DFT results

According to HSE06+D3, TlOCl (space group Pmmn) has a V/N of 20.3 Å3/atom.